{"compound": "lanthanum indium oxide (La5In3O)", "space_group": "Fmmm", "system": "In-site Zn (ZnIn) (9-fold site), 1 of 12 replaced", "method": "rev-vdW-DF2", "remark": "doubtful: the average over energy may be far from the value at the Fermi level itself, and can even change the other way", "density of states within about 0.4 eV of the Fermi level [states/eV per atom]": 1.044}
{"compound": "A15 Ti3Ir", "system": "Ti-site Zn (ZnTi), doped with 4.17% zinc", "method": "optB86b-vdW", "density of states within about 0.4 eV of the Fermi level [states/eV per atom]": 1.275}
{"compound": "zirconium oxide (Zr4O)", "space_group": "R-3", "method": "LDA", "density of states within about 0.4 eV of the Fermi level [states/eV per atom]": 0.721}
{"compound": "calcium indium germanide (Ca3In4Ge2)", "space_group": "P31m", "system": "neutral In-site vacancy (VIn) (9-fold site), 27-atom supercell", "method": "HSE12", "density of states within about 0.4 eV of the Fermi level [states/eV per atom]": 0.274}
{"compound": "CrB-type ScSi", "space_group": "Cmcm", "system": "Sc-site Ti (TiSc), 1 of 14 replaced", "method": "r²SCAN", "density of states within about 0.4 eV of the Fermi level [states/eV per atom]": 0.490}
{"compound": "Y6Cu6InGe2", "space_group": "C2/m", "method": "AM05", "density of states within about 0.4 eV of the Fermi level [states/eV per atom]": 0.653}
{"compound": "Nb12MoAl3 intermetallic", "space_group": "Pmmm", "system": "neutral Al-site vacancy (VAl) (site 1 of 2), 32-atom supercell", "method": "r²SCAN", "density of states within about 0.4 eV of the Fermi level [states/eV per atom]": 1.000}
{"compound": "Ba2YPdO6", "space_group": "Fm-3m", "method": "HSE06", "remark": "doubtful: the average over energy may be far from the value at the Fermi level itself, and can even change the other way", "density of states within about 0.4 eV of the Fermi level [states/eV per atom]": 0.737}
{"compound": "Ti5Si3N", "space_group": "P6_3/mcm", "system": "neutral O interstitial (O_i), 36-atom supercell", "method": "r²SCAN+D3(BJ)-ATM", "density of states within about 0.4 eV of the Fermi level [states/eV per atom]": 0.463}
{"compound": "6R-TaSe2", "system": "Ta-site Hf (HfTa) (site 2 of 2), doped with 25% hafnium", "method": "TASK", "density of states within about 0.4 eV of the Fermi level [states/eV per atom]": 0.464}
{"compound": "GaB4P4Sb", "space_group": "Imm2", "system": "neutral B-site vacancy (VB) (site 2 of 4), 50-atom supercell", "method": "PBEsol", "density of states within about 0.4 eV of the Fermi level [states/eV per atom]": 0.090}
{"compound": "yttrium scandium zirconium antimonide (YSc2ZrSb2)", "space_group": "I4mm", "method": "r²SCAN+SOC", "density of states within about 0.4 eV of the Fermi level [states/eV per atom]": 0.938}